WC run on (0001)-oriented hexagonal Gd₂O₃ surface (P-3m1), 11.9 Å film finished: magnetic moment = 2.80 μB/atom
PBE+D3(BJ) run on monoclinic NbSnS₄ (P2/m), isolated sheet, 4 layers finished: mean distance to the nearest neighbour = 2.484 Å, height between the outermost atoms = 19.76 Å, mean spacing of the layers = 5.604 Å
r2SCAN meta-GGA run on TiAsI (P3m1), sheet, 2 layers finished: calculated band gap = 0.35 eV
DFT (PBE) run on monoclinic PtPdSi₂ (P2₁/m) finished: formation energy = -0.61 eV/atom
r2SCAN meta-GGA run on Sc₄SeTe₄S, isolated sheet finished: electron affinity = 4.87 eV
revPBE+D3 run on rhombohedral In₂S₃ (R-3m), isolated sheet, 3 layers finished: electron affinity = 5.66 eV
r2SCAN meta-GGA run on NiGaS2Cl2, sheet finished: lattice constant a = 3.342 Å, lattice constant b = 4.934 Å, mean distance to the nearest neighbour = 2.305 Å, height between the outermost atoms = 5.072 Å, mean distance from Cl to its 2 nearest neighbours = 2.336 Å
rev-vdW-DF2 run on (11-20)-oriented rhombohedral RuIr surface (R-3m), 6.7 Å film (remark: doubtful: it includes the strain energy of another functional's geometry) finished: surface energy = 3.44 J/m2